Simulation summary

G0W0 from r2SCAN, before the exciton predicts that Mg2NbO6Sc (R3) has a calculated QP gap Eg (G₀W₀, no e–h interaction) of 6.33 eV.

G0W0 from r2SCAN, before the exciton gives wakefieldite (O4VY) a calculated QP gap Eg (G₀W₀, no e–h interaction) of 5.20 eV.